DFT results

PET-MAD-S 1.6 (machine-learned potential) gives the GaAuSr₄(101) surface (P4/mmm, No. 123) (11.1 Å thick film) a surface energy of 0.66 J/m2.
PBEsol+D3(BJ) gives the (100) surface of Ga2AlN2P (Imm2) (8.5 Å film) (remark: doubtful: it includes the strain energy of another functional's geometry) a surface energy of 1.62 J/m2.
PBEsol gives the (110) surface of Ti3Sn (Cmcm) (15.0 Å film) a surface energy of 1.75 J/m2.
PBEsol predicts that the InTiHfN(101̄0) surface (P3̄m1, No. 164) (8.2 Å thick film) has a surface energy of 2.36 J/m2.
r2SCAN+SOC gives the Ga₂Sr₅(001) surface (C2/c, No. 15) (12.1 Å thick film) (remark: doubtful: it includes the strain energy of another functional's geometry) a surface energy of 0.60 J/m2.
HISS gives the Al₃Cu₂CoZrSc₂(010) surface (Amm2, No. 38) (5.7 Å thick film) (remark: doubtful: it includes the strain energy of another functional's geometry) a surface energy of 1.61 J/m2.
HSE06 predicts that the (10-11) surface of RhPd4 (R-3m) (9.4 Å film) (remark: doubtful: it includes the strain energy of another functional's geometry) has a surface energy of 1.63 J/m2.
r2SCAN+D3(BJ)-ATM predicts that the NbLi₂O₃(010) surface (C2/m, No. 12) (13.2 Å thick film) has a surface energy of 1.98 J/m2.
r2SCAN predicts that the IrLaSbO₆(112̄0) surface (P312, No. 149) (7.9 Å thick film) has a surface energy of 1.35 J/m2.
PBEsol gives the IrMnCaGe₂(100) surface (I4̄m2, No. 119) (4.0 Å thick film) a surface energy of 1.41 J/m2.
r2SCAN gives the (11-20) surface of Pb4GeTe5 (R-3m) (6.7 Å film) a surface energy of 0.47 J/m2.
r2SCAN predicts that the (110) surface of Li4UO5 (I4/m) (14.2 Å film) has a surface energy of 0.59 J/m2.